Simulation summary

Calculations on a surface Mo atom (bonded to 2 O and 10 Mo, and to O of the adsorbate; 1.1 Å below the adsorbate-free surface's top heavy atom) beside intact adsorbed acetylacetone (enol) on Mo(110) slab with a p(2×1) array of O adatoms in threefold-coordinated hollows (½ monolayer) (adsorbed at a surface density of 0.89 × 10¹⁴ per cm²) with r2SCAN+rVV10 (remark: at best metastable, as a reacted form is lower) yield a shortest bond length Mo-O of 2.04 Å, a longest bond length Mo-O of 2.11 Å, a shortest bond length Mo-Mo of 2.59 Å, a longest bond length Mo-Mo of 3.19 Å and a bond length Mo-O (to the adsorbate) of 2.27 Å.

With r2SCAN+rVV10, we obtain for a Mo atom (bonded to 2 O and 2 Cl, and to 2 Cu of the surface) of intact adsorbed MoO2Cl2 on pristine Cu(111) (adsorbed at a surface density of 1.14 × 10¹⁴ per cm²) (remark: partly dissociated, with a bond stretched by over 18%; at best metastable, as a reacted form is lower) a shortest bond length Mo-O of 1.68 Å, a longest bond length Mo-O of 1.78 Å, a shortest bond length Mo-Cl of 2.33 Å, a longest bond length Mo-Cl of 2.80 Å, a shortest bond length Mo-Cu (to the surface) of 2.46 Å and a longest bond length Mo-Cu (to the surface) of 3.23 Å.